First-principles data

* CsCuGe2 (P42/mmc): r²SCAN E_form 0.42 eV atom⁻¹